Calculated properties

Co3Fe8TiHo (space group Imm2, #44), (112) face
functional: r2SCAN
surface energy σ: 2.26 J/m²

La4TlTe3 (space group I4/mmm, #139), (100) face
functional: r2SCAN+rVV10
surface energy σ: 0.66 J/m²